Computed values

PBEsol run on BaN6 in Fddd finished: cell volume per atom = 17 Å³/atom
HSE06 run on InScAl2Sb4 in I-4 finished: cell volume per atom = 32 Å³/atom
HSE06 run on K2PdS2 in Immm finished: cell volume per atom = 24 Å³/atom
r²SCAN+D3(BJ)-ATM run on BaCaGeS4 in P2_1/m finished: cell volume per atom = 25 Å³/atom
revTPSS run on SrYPt2Zn2 in P-3m1 finished: cell volume per atom = 21 Å³/atom
PBEsol run on Mg2AgZnHg2 in C2/m finished: cell volume per atom = 20 Å³/atom
PBEsol run on ScZrRuCo in P4mm finished: cell volume per atom = 16 Å³/atom
LDA run on Ni2PdSn in P4/mmm finished: cell volume per atom = 13 Å³/atom